Computed values

Formula	Case	Theory	Remark	Result
AlH2(acac)/Ir(111) adsorption system	acac: acetylacetonate	rev-vdW-DF2	a bond is so stretched that an adsorbate may be little more than its pieces	zero-point energy change on adsorption 0.04 eV; net Bader charge on the adsorbate 1.08 e; work function change on adsorption (one adsorbate per 1.03 nm²) -1.86 eV; highest harmonic wavenumber of the adsorbate 3120 cm-1
Cl adatom on Mo(321)	-	rev-vdW-DF2	-	zero-point energy change on adsorption 0.03 eV; net Bader charge on the adsorbate -0.59 e; work function change on adsorption (one adsorbate per 1.11 nm²) 0.17 eV; highest harmonic wavenumber of the adsorbate 269 cm-1
SiBr4 adsorbed on Si-terminated TaSi2(10-12)	-	rev-vdW-DF2	-	zero-point energy change on adsorption 0.02 eV; net Bader charge on the adsorbate -0.04 e; work function change on adsorption (one adsorbate per 1.53 nm²) -0.12 eV; highest harmonic wavenumber of the adsorbate 473 cm-1
SiI3N(C(CH3)(NCH(CH3)2))(CH(CH3)2) adsorbed on Si-terminated NiSi2(111)	-	rev-vdW-DF2	a lower, chelated state may have been missed	zero-point energy change on adsorption -0.02 eV; net Bader charge on the adsorbate 0.00 e; work function change on adsorption (one adsorbate per 1.54 nm²) -0.15 eV; highest harmonic wavenumber of the adsorbate 3058 cm-1
C2H2 adsorbed on Ni/Si-terminated NiSi(111)	-	rev-vdW-DF2	-	zero-point energy change on adsorption 0.12 eV; net Bader charge on the adsorbate -1.45 e; work function change on adsorption (one adsorbate per 1.16 nm²) -0.32 eV; highest harmonic wavenumber of the adsorbate 3033 cm-1
ScBr3 on the Sc/Si-terminated ScSi(010) surface (c < a < b setting)	-	rev-vdW-DF2	the program warned about an electronic state	zero-point energy change on adsorption 0.02 eV; net Bader charge on the adsorbate -0.72 e; work function change on adsorption (one adsorbate per 1.16 nm²) 0.63 eV; highest harmonic wavenumber of the adsorbate 279 cm-1
adsorbed SiH3CH2CHCH2 on the Si-terminated (011) facet of IrSi (axes chosen so that b < a < c)	-	rev-vdW-DF2	a pose with a barely broken bond is lower; some starts fell apart, so it may be short-lived	zero-point energy change on adsorption 0.03 eV; net Bader charge on the adsorbate -0.69 e; work function change on adsorption (one adsorbate per 1.57 nm²) -0.14 eV; highest harmonic wavenumber of the adsorbate 2990 cm-1
N2 adsorbed on Rh(211)	-	rev-vdW-DF2	-	zero-point energy change on adsorption 0.05 eV; net Bader charge on the adsorbate -0.20 e; work function change on adsorption (one adsorbate per 1.07 nm²) 0.13 eV; highest harmonic wavenumber of the adsorbate 2144 cm-1
cyclo[CH2CH2CH2CH2CH2CH2CH2CH2] surface species on copper (111)	-	rev-vdW-DF2	-	zero-point energy change on adsorption -0.04 eV; net Bader charge on the adsorbate -0.04 e; work function change on adsorption (one adsorbate per 0.9 nm²) -0.53 eV; highest harmonic wavenumber of the adsorbate 2973 cm-1
Hacac adsorbed on Al/Ir-terminated IrAl(110)	Hacac: acetylacetone (enol)	rev-vdW-DF2	-	zero-point energy change on adsorption 0.03 eV; net Bader charge on the adsorbate -0.94 e; work function change on adsorption (one adsorbate per 1.02 nm²) -0.83 eV; highest harmonic wavenumber of the adsorbate 3392 cm-1
CH3F adsorbate on (021)-oriented C49 TiSi2 terminated by its Si plane (lattice constants a < c < b)	-	rev-vdW-DF2	-	zero-point energy change on adsorption 0.02 eV; net Bader charge on the adsorbate -0.03 e; work function change on adsorption (one adsorbate per 1.36 nm²) -0.20 eV; highest harmonic wavenumber of the adsorbate 3034 cm-1
SiI3CH3* on Si-terminated HfSi(210) (cell axes b < c < a)	-	rev-vdW-DF2	an adsorbate has partly split; some starts fell apart, so it may be short-lived	zero-point energy change on adsorption -0.01 eV; net Bader charge on the adsorbate -0.88 e; work function change on adsorption (one adsorbate per 1.07 nm²) -0.22 eV; highest harmonic wavenumber of the adsorbate 3046 cm-1
SiF3I–MoSi2(110) adsorption system (tetragonal substrate, molybdenum/silicon surface termination)	-	rev-vdW-DF2	-	zero-point energy change on adsorption 0.01 eV; net Bader charge on the adsorbate -0.04 e; work function change on adsorption (one adsorbate per 1.25 nm²) -0.13 eV; highest harmonic wavenumber of the adsorbate 939 cm-1
CH4 adsorbed on Ni-terminated δ-Ni2Si(100) (axes b < a < c)	-	rev-vdW-DF2	-	zero-point energy change on adsorption 0.02 eV; net Bader charge on the adsorbate 0.01 e; work function change on adsorption (one adsorbate per 1.05 nm²) -0.41 eV; highest harmonic wavenumber of the adsorbate 3077 cm-1
SiCl3OH on Si-terminated Mo5Si3(110)	-	rev-vdW-DF2	-	zero-point energy change on adsorption 0.01 eV; net Bader charge on the adsorbate -0.11 e; work function change on adsorption (one adsorbate per 1.01 nm²) 0.42 eV; highest harmonic wavenumber of the adsorbate 3353 cm-1
adsorbed AlH2F on W(110)	-	rev-vdW-DF2	some starts fell apart, so it may be short-lived	zero-point energy change on adsorption 0.05 eV; net Bader charge on the adsorbate -0.22 e; work function change on adsorption (one adsorbate per 1.14 nm²) 0.44 eV; highest harmonic wavenumber of the adsorbate 1576 cm-1
Ru(CO)5 adsorbed on Ru/Si-terminated CsCl-type RuSi(110)	-	rev-vdW-DF2	-	zero-point energy change on adsorption 0.01 eV; net Bader charge on the adsorbate -0.43 e; work function change on adsorption (one adsorbate per 1.7 nm²) 0.21 eV; highest harmonic wavenumber of the adsorbate 2056 cm-1
Si-terminated PtSi(011) with adsorbed cyclo[C(CH3)CH2CH2CH2CH] (axes b < a < c)	-	rev-vdW-DF2	-	zero-point energy change on adsorption 0.04 eV; net Bader charge on the adsorbate -1.08 e; work function change on adsorption (one adsorbate per 1.58 nm²) -0.44 eV; highest harmonic wavenumber of the adsorbate 2991 cm-1
AlF3 on Al-terminated Al3Ti(110)	-	rev-vdW-DF2	-	zero-point energy change on adsorption 0.01 eV; net Bader charge on the adsorbate -1.15 e; work function change on adsorption (one adsorbate per 1.4 nm²) 0.52 eV; highest harmonic wavenumber of the adsorbate 770 cm-1
adsorbed N2H4 on Ni(111)	-	rev-vdW-DF2	-	zero-point energy change on adsorption 0.07 eV; net Bader charge on the adsorbate 0.16 e; work function change on adsorption (one adsorbate per 0.85 nm²) -1.70 eV; highest harmonic wavenumber of the adsorbate 3359 cm-1
AlF on Al-terminated γ-TiAl(110)	-	rev-vdW-DF2	-	zero-point energy change on adsorption 0.04 eV; net Bader charge on the adsorbate -0.29 e; work function change on adsorption (one adsorbate per 1.37 nm²) 0.34 eV; highest harmonic wavenumber of the adsorbate 794 cm-1
N2 adsorbed on Si-terminated TiSi(210) (axes b < c < a)	-	rev-vdW-DF2	-	zero-point energy change on adsorption 0.05 eV; net Bader charge on the adsorbate -0.23 e; work function change on adsorption (one adsorbate per 0.97 nm²) 0.08 eV; highest harmonic wavenumber of the adsorbate 2169 cm-1
Al(N(CH3)2)2Cl adsorbed on Al-terminated RuAl(100)	-	rev-vdW-DF2	-	zero-point energy change on adsorption 0.06 eV; net Bader charge on the adsorbate -0.51 e; work function change on adsorption (one adsorbate per 1.07 nm²) -0.07 eV; highest harmonic wavenumber of the adsorbate 3015 cm-1
Al(C2H5)2Cp adsorbed on Al/Co-terminated CoAl(110)	-	rev-vdW-DF2	-	zero-point energy change on adsorption -0.03 eV; net Bader charge on the adsorbate -0.65 e; work function change on adsorption (one adsorbate per 1.6 nm²) -0.64 eV; highest harmonic wavenumber of the adsorbate 3043 cm-1